Calculated properties

Compound & Symmetry & Case & Theory & Remark & Electron affinity [eV] \\
\hline
ordered MoTe1.5S0.5 & Cm & sheet, layer count 2 & r2SCAN+rVV10 & doubtful & 3.76 \\